When Ba2SrPd4Bi3 (C222) is calculated with rev-vdW-DF2, the mean density of states in a window of roughly ±0.4 eV centred on EF is 0.502 states/eV per atom.

We ran PBEsol on trigonal Pd-Ag-Cu compound Pd3AgCu2 (#164) and found that its formation energy is -0.1 eV atom⁻¹.

When monoclinic HfTi3Mo2C4N2 (#5) is calculated with HSE06, the formation energy is -0.9 eV atom⁻¹.

We ran N12 on a neutral As-site vacancy in trigonal PtAs (platinum arsenide) (#164) (36-atom host supercell) and found that its mean density of states in a window of roughly ±0.4 eV centred on EF is 0.430 states/eV per atom.

When monoclinic FeCu4Se3S (#8) is calculated with MACE-MPA-0 (machine-learned potential), the atomic volume is 19 A^3/atom.

When trigonal BaMnWO6 (barium manganese tungsten oxide) (#149) is calculated with LDA+U, the maximum site-projected spin moment is 2.843 Bohr magnetons.

We ran r²SCAN on the (110) surface of NiAlGe (F-43m) (7.9 Å film) and found that its ⟨dNN⟩ is 2.389 Å, its geometric slab thickness excluding atomic radii is 6.011 Å and its shortest interatomic distance d_min is 2.359 Å.

We ran MACE-MPA-0 (machine-learned potential) on monoclinic Cu4Hg2Sn2SeSTe6 (#8) and found that its GH is 15.62 GPa, its isotropic Young's modulus in the Voigt–Reuss–Hill (VRH) scheme is 41.69 GPa, its maximum zone-centre vibrational frequency of the computational cell is 255.5 cm^-1, its mixing enthalpy with respect to Cm Cu2HgSnSeTe3 and Cm Cu2HgSnSTe3 is -0.055 meV atom⁻¹, its Poisson's ratio (Hill) is 0.334 and its speed of sound (longitudinal, polycrystalline) is 3.166 km s⁻¹.

We ran r²SCAN on the (110) surface of Y4AuAl3 (P4/mmm) (12.6 Å film) and found that its work function φ is 3.6 eV.

We ran HSE12s on the (10-10) surface of NaN3 (R-3m) (6.3 Å film) and found that its computed band gap is 3.7 eV.

When WMoS4 (Pc) is calculated with GW (G0W0 from PBEsol), the computed minimum vertical band gap is 2.066 eV. As measured, Mo0.5W0.5S2 (alloy, P63/mmc) has a smallest direct gap of 1.86 eV (300 K, A exciton transition energy, exciton binding not added).

When a tetragonal Fr2WOCl5(100) slab (#107) (t_film = 14.3 Å) is calculated with PBEsol (remark: doubtful: the cell isn't fully relaxed), the mean density of states in a window of roughly ±0.2 eV centred on EF is 0.511 states/eV per atom.